Calculated properties

RPBE//PBE0-D3(BJ) predicts that the gas-phase reaction Al(CH3CH(CH2)CH3)2Br → Al(CH3CH(CH2)CH3)(CH3CHCH2)Br + CH3 (remark: not checked against measurements) has a reaction enthalpy at 298 K of 272.2 kJ/mol.
ωB97M(2)//PBE0-D3(BJ) gives the gas-phase reaction Mo(CH2CHCH2)Cp(CO)2 → Mo(CH2CHCH2)(CO)2 + Cp (remark: not checked against measurements; far from the other functionals; a ground state's spin is unsure) a reaction enthalpy at 298 K of 517.2 kJ/mol.
r²SCAN-D4//ωB97X-D3(BJ) gives the abstraction InF3(g) + SiH3(g) → InF2(g) + SiH3F(g) a reaction enthalpy at 298 K of -197.4 kJ/mol.
PBE0-D3(BJ) predicts that the gas-phase reaction Al(N(CH3)2)3 → Al(N(CH3)2)2 + N(CH3)2 (remark: not checked against measurements) has a reaction enthalpy at 298 K of 364.7 kJ/mol and a reaction entropy at 298 K and 1 bar of 207 J/(mol K).
ωB97M(2)//PBE0-D3(BJ) gives the gas-phase reaction Si(nPr)(OMe)3 + HF → Si(nPr)F(OMe)2 + MeOH (remark: not checked against measurements) a reaction enthalpy at 298 K of -41.7 kJ/mol.
ωB97M-V//PBE0-D3(BJ) predicts that the gas-phase reaction Pt(acac)2 → Pt(acac)(CH3) + CH3C(O)CHCO (acac: acetylacetonate) (remark: not checked against measurements) has a reaction enthalpy at 298 K of 303.6 kJ/mol.
ωB97M-V//ωB97X-D3(BJ) predicts that the oxidative addition Pt(CH3)2(g) + Si2H6(g) → Pt(SiH3)2(CH3)2(g) (remark: this method missed its lab check on transition metals' reaction enthalpies; a species has a lower, rearranged form) has a reaction enthalpy at 298 K of -165.2 kJ/mol, a Gibbs energy of reaction at 100 °C and 1 bar of -101.1 kJ/mol, a Gibbs energy of reaction at 200 °C and 1 bar of -83.8 kJ/mol, a Gibbs energy of reaction at 300 °C and 1 bar of -66.7 kJ/mol and a Gibbs energy of reaction at 400 °C and 1 bar of -49.7 kJ/mol.
CCSD(T)//ωB97X-D3(BJ) gives the bimolecular gas-phase exchange Zn(C2H5)2 + AlH3 → ZnH(C2H5) + AlH2(C2H5) (remark: not checked against measurements) a reaction enthalpy at 298 K of -8.7 kJ/mol.
r²SCAN-D4//PBE0-D3(BJ) gives the gas-phase reaction AsH2I → AsH + HI (remark: not checked against measurements) a reaction enthalpy at 298 K of 199.2 kJ/mol.
ωB97M(2)//PBE0-D3(BJ) gives the gas-phase reaction ScMe3 + H2O → ScMe2(OH) + CH4 (remark: not checked against measurements) a reaction enthalpy at 298 K of -205.2 kJ/mol.
CCSD(T)//ωB97X-D3(BJ) predicts that the bimolecular gas-phase exchange GaF3 + Zn(C2H5)2 → Ga(C2H5)F2 + Zn(C2H5)F (remark: not checked against measurements) has a reaction enthalpy at 298 K of -52.2 kJ/mol.
PBE0-D3(BJ)//ωB97X-D3(BJ) gives the gas-phase reaction WF6 + Si(OSiH3)3 → WF5 + SiF(OSiH3)3 (second reactant: a molecular model of an E′ centre, which is a threefold Si with an unpaired electron; surface modeled: silica) (remark: not checked against measurements; strong spin-orbit coupling is left out) a reaction enthalpy at 298 K of -173.7 kJ/mol.
PBE0-D3(BJ)//ωB97X-D3(BJ) gives the abstraction SiH2Cl2(g) + SiH3(g) → SiH2Cl(g) + SiH3Cl(g) a reaction enthalpy at 298 K of 6.2 kJ/mol.
ωB97M(2)//PBE0-D3(BJ) gives the gas-phase reaction Ru(Me-amd)2(CO)2 → Ru(Me-amd)2(CO) + CO (Me-amd: N,N'-dimethylacetamidinate) (remark: the same calculation in ωB97M-V missed its lab check) a reaction enthalpy at 298 K of 181.4 kJ/mol.
CCSD(T)//ωB97X-D3(BJ) predicts that the gas-phase ligand exchange MoO2Cl2 + AlI3 → MoO2ClI + AlClI2 (remark: not checked against measurements) has a reaction enthalpy at 298 K of -14.9 kJ/mol.
PBE0-D3(BJ) predicts that the gas-phase reaction W(NtBu)2(OiPr)2 → W(NtBu)2(OH)(OiPr) + propene (remark: not checked against measurements) has a reaction enthalpy at 298 K of 81.6 kJ/mol and a reaction entropy at 298 K and 1 bar of 189 J/(mol K).
optB88-vdW//PBE0-D3(BJ) gives the gas-phase reaction Rh(EtCp)(cod) → Rh(cyclo[C(CH2)CHCHCHCH])(cod) + CH3 (cod: 1,5-cyclooctadiene) (remark: not checked against measurements) a reaction enthalpy at 298 K of 304.2 kJ/mol.
CCSD(T)//ωB97X-D3(BJ) gives the bimolecular gas-phase exchange TaF5 + Al(C2H5)3 → Ta(C2H5)F4 + Al(C2H5)2F (remark: not checked against measurements) a reaction enthalpy at 298 K of -48.4 kJ/mol.
ωB97M(2)//PBE0-D3(BJ) predicts that the gas-phase reaction Al(hfac)Cl2 → Al(hfac)Cl + Cl (hfac: hexafluoroacetylacetonate) (remark: not checked against measurements) has a reaction enthalpy at 298 K of 440.8 kJ/mol.
ωB97M-V//ωB97X-D3(BJ) gives the gas-phase silylation reaction PtCl2(CO)2 + Si2H6 → Pt(SiH3)Cl(CO)2 + SiH3Cl (remark: not checked against measurements) a reaction enthalpy at 298 K of -121.3 kJ/mol, a Gibbs energy of reaction at 100 °C and 1 bar of -124.8 kJ/mol, a Gibbs energy of reaction at 200 °C and 1 bar of -125.4 kJ/mol, a Gibbs energy of reaction at 300 °C and 1 bar of -125.8 kJ/mol and a Gibbs energy of reaction at 400 °C and 1 bar of -126.2 kJ/mol.
CCSD(T)//ωB97X-D3(BJ) gives the bimolecular gas-phase exchange ZnCl2 + BH3 → ZnHCl + BH2Cl (remark: not checked against measurements) a reaction enthalpy at 298 K of 18.7 kJ/mol.
r²SCAN-D4//ωB97X-D3(BJ) predicts that the addition reaction MoO2I2 + N2H4 → MoO(NH2NH)(OH)I2 in the gas phase (remark: not checked against measurements) has a reaction enthalpy at 298 K of -49.7 kJ/mol.
optB88-vdW//PBE0-D3(BJ) gives the gas-phase reaction TaH3Cp2 → TaH3Cp + Cp (remark: not checked against measurements) a reaction enthalpy at 298 K of 440.6 kJ/mol.
CCSD(T)//PBE0-D3(BJ) gives the gas-phase reaction SiCl3(NHtBu) → SiCl3(NH2) + Me2C=CH2 (remark: not checked against measurements) a reaction enthalpy at 298 K of 66.6 kJ/mol.
PBE0-D3(BJ) predicts that the gas-phase reaction InH2(SiH3) → InH + SiH4 (remark: not checked against measurements) has a reaction enthalpy at 298 K of 34.2 kJ/mol and a reaction entropy at 298 K and 1 bar of 84 J/(mol K).
PBE0-D3(BJ)//ωB97X-D3(BJ) gives the gas-phase oxidative addition RhCp + H2 → RhH2Cp (remark: the same calculation in ωB97M-V missed its lab check on transition metals' reaction enthalpies) a reaction enthalpy at 298 K of -114.3 kJ/mol.
ωB97M-V//ωB97X-D3(BJ) predicts that the gas-phase silylation Al(CH3CH(CH3)O)(CH3)2 + Si2H6 → Al(CH3CH(CH3)O)(SiH3)(CH3) + SiH3CH3 (remark: not checked against measurements) has a reaction enthalpy at 298 K of 2.7 kJ/mol, a Gibbs energy of reaction at 100 °C and 1 bar of 7.6 kJ/mol, a Gibbs energy of reaction at 200 °C and 1 bar of 8.9 kJ/mol, a Gibbs energy of reaction at 300 °C and 1 bar of 10.2 kJ/mol and a Gibbs energy of reaction at 400 °C and 1 bar of 11.5 kJ/mol.
ωB97M(2)//PBE0-D3(BJ) predicts that the gas-phase reaction SiMe3(OMe) + NH3 → SiMe3(NH2) + MeOH (remark: not checked against measurements) has a reaction enthalpy at 298 K of 50.6 kJ/mol.
PW6B95-D3(BJ)//ωB97X-D3(BJ) predicts that the gas-phase abstraction Rh(Me-amd)(CO)2 + H → Rh(CH3NC(CH2)NCH3)(CO)2 + H2 (Me-amd: N,N'-dimethylacetamidinate) (remark: the same calculation in ωB97M-V missed its lab check on transition metals' reaction enthalpies) has a reaction enthalpy at 298 K of -34.6 kJ/mol.
r²SCAN+rVV10//PBE0-D3(BJ) predicts that the gas-phase reaction CH2CHCHCHCCH → CH2CHCHCCCH + H (remark: not checked against measurements) has a reaction enthalpy at 298 K of 386.4 kJ/mol.
ωB97M-V//PBE0-D3(BJ) predicts that the gas-phase reaction Al(C2H5)F2 → Al(C2H5)F + F (remark: not checked against measurements) has a reaction enthalpy at 298 K of 660.1 kJ/mol.
optB88-vdW//PBE0-D3(BJ) gives the gas-phase reaction Al(CH3CH(CH3)O)(C2H5)2 → Al(C2H5)2 + CH3CH(CH3)O (remark: not checked against measurements) a reaction enthalpy at 298 K of 466.7 kJ/mol.